Simulation summary

Compound & Space group & Theory & Remark & ΔE$_{mix}$ vs. P$\bar{3}$1m Mo$_2$Ge and P$\bar{3}$1m Mo$_2$B [meV/atom] \\
\hline
Mo6BGe2 & P-31m & HSE06 & doubtful: the cell and its end members may not have kept one structure & 2.607 \\